Formula  Symmetry  Case  Functional  Result
WMo3S7Te  No. 156  Mo-site Sc (site 3 of 3), 1 in 9  PBE+D3(BJ)  ΔE_sub -0.11 eV
V2AlGaO6  R3  -  DFT (PBEsol)  calculated bandgap energy 0.00 eV
MoReS4  Cc  -  r2SCAN+D3(BJ)  calculated bandgap energy 0.00 eV
WMoTe4  No. 31  -  PBE+D3(BJ)  N(E) within ~0.4 eV of E_F 0.329 states/eV per atom